Simulation summary

| formula | space group | system | functional | result |
|---|---|---|---|---|
| RuV11 | C2/m, no. 12 | substitutional W on the vanadium site (W_V) (site 1 of 5), on 1 of 22 sublattice sites | DFT-PBEsol | average DOS within approximately ±0.4 eV of the Fermi level 1.262 states/eV per atom |
| TiNbZn4 | F-43m | - | HISS | average DOS within approximately ±0.4 eV of the Fermi level 0.710 states/eV per atom |
| AsBaCu | P63/mmc, no. 194 | neutral As vacancy (VAs), 24-atom supercell | DFT-PBEsol | average DOS within approximately ±0.4 eV of the Fermi level 0.411 states/eV per atom |
| B2FeMnSc | I-4m2, no. 119 | - | DFT-HSE06 | average DOS within approximately ±0.4 eV of the Fermi level 0.359 states/eV per atom; spin polarization near the Fermi level -12.56 %; largest atomic spin magnetic moment 2.700 μB |
| N7Ta3W4 | P-6m2, no. 187 | - | DFT-r2SCAN | average DOS within approximately ±0.4 eV of the Fermi level 0.407 states/eV per atom |
| NbVC | P3m1 | neutral C vacancy (next to 6 V), 36-atom cell | DFT-r2SCAN | average DOS within approximately ±0.4 eV of the Fermi level 0.640 states/eV per atom |
| La3Pd4 | R-3, no. 148 | - | mBEEF | average DOS within approximately ±0.4 eV of the Fermi level 0.579 states/eV per atom |
| Ag5Sn | R32 | - | AM05 | average DOS within approximately ±0.4 eV of the Fermi level 0.279 states/eV per atom |